DFT results

We ran r2SCAN+rVV10 on HgRb2GeTe4 [I-42m, tetragonal] and found that its bulk modulus B is 21 GPa.
We ran r2SCAN+rVV10 on Ni8Mo [I4/mmm, tetragonal] and found that its maximum local magnetic moment is 0.34 μ_B, its μ_0M_s is 0.20 T, its magnitude of the spin polarisation of the Fermi-level density of states is 52 % and its energy by which FM order is favored over the best competing order is 9 meV per magnetic atom.
When Ag3O [P-31m] is calculated with DFT-r2SCAN, the theoretical density is 9.24 g/cm³, the decomposition energy ΔE_d (compound minus competing phases) is -15 meV per atom, the cohesive energy (E_coh) is 2.98 eV/atom and the density of states at the Fermi energy is 0.14 per eV per atom.
When PtAgO2(101) [P2/m, monoclinic] is calculated with DFT-r2SCAN, the E_vac − E_F is 5.14 eV.
We ran r2SCAN+rVV10 on NbTa3 [Fm-3m, cubic] and found that its formation energy is 0.00 eV/atom.
When ScHfN2 [R-3m] is calculated with DFT-PBEsol, the logarithmically averaged phonon energy ħω_log is 38.7 meV, the defect-free London length λ_L is 35 nm, the ξ_0 (clean limit) is 1136 nm and the product λ⟨ω²⟩ of EPC constant and mean square phonon frequency is 952 meV².
We ran DFT-r2SCAN on Nb2ZrZnO8 [P2, monoclinic] and found that its formation energy is -2.91 eV/atom.
When SnKO2 [P-1, triclinic] is calculated with Boltzmann equation in r2SCAN+rVV10, the off-diagonal fraction κ_OD/κ_L at 300 K (BTE, r2SCAN) is 9.26 %, the max/min LTC anisotropy at 300 K (DFT-r2SCAN + BTE) is 3.26, the lattice thermal conductivity along the least conductive direction at 300 K (BTE, r2SCAN) is 1.29 W/m-K, the mean phonon Γ/ω at 300 K (r2SCAN BTE) is 2.65 % and the isotropically averaged lattice contribution to the thermal conductivity at 300 K (vdW-corrected r2SCAN) is 2.39 W/m-K.